Simulation summary

HSE06 gives a neutral P vacancy in Zr5Pb3P (space group P63/mcm) (36-atom cell) a density of states N(E) averaged over approximately E$_F$ ± 0.4 eV of 0.461 states/eV per atom.
HSE06 gives substitutional sulfur on the fluorine site in monoclinic Ag$_2$H$_2$OFI (space group P2$_1$, no. 4) (1/4 substitution) (remark: doubtful) a theoretical widest band gap in the vicinity of the Fermi level of 1.099 eV.
PBEsol gives tetragonal ZrMoO$_4$ (space group I4$_1$/amd, no. 141) a total magnetic moment per atom of 0.33 μB per atom.
r2SCAN gives Zr substituting for Hf in HfNbAu (space group P4/nmm) (1 in 8) a unit-cell edge length a of 3.452 Å, a c-axis length of 9.481 Å, an average nearest-neighbor distance at the 14-coordinate dopant site of 3.112 Å and a lattice volume change on a per-atom basis of 0.290 %.
PBEsol predicts that orthorhombic TiNb$_2$Ge (space group Cmcm, no. 63) has a theoretical bandgap of 0.00 eV.
PBEsol gives the (100) surface of RbNaS (space group P4/nmm) (7.0 Å film) an IP of 3.67 eV.
r2SCAN+D3(BJ)-ATM gives substitutional sodium on the niobium site (12-fold site) in monoclinic Nb$_3$B$_4$ (space group C2/m, no. 12) (1/15 substitution) a density of states N(E) averaged over approximately E$_F$ ± 0.4 eV of 0.213 states/eV per atom.
optPBE-vdW predicts that a neutral cadmium monovacancy in tetragonal CdSn$_2$Te$_3$ (space group I4/mmm, no. 139) (30-atom host supercell) has a density of states N(E) averaged over approximately E$_F$ ± 0.4 eV of 0.324 states/eV per atom.